Computed values

transition-state theory on rev-vdW-DF2//r²SCAN+rVV10 predicts that the reaction O-SiH2Me* + O3 → O-SiHMe(OOOH)* (oxidant's insertion; following O-H* + SiH3Me → O-SiH2Me* + H2; the grafted Si is bonded to one O of the surface) on α-cristobalite SiO2(101) with 4.9 single silanols per nm² (1.63 nm² cell) (remark: not checked against measurements; its electronic state is in doubt; one determinant describes ozone poorly) has a log10 of the rate constant in s⁻¹ from the adsorbed state at 300 °C of 10.3 and a log10 of the rate constant in s⁻¹ from the adsorbed state at 400 °C of 10.4.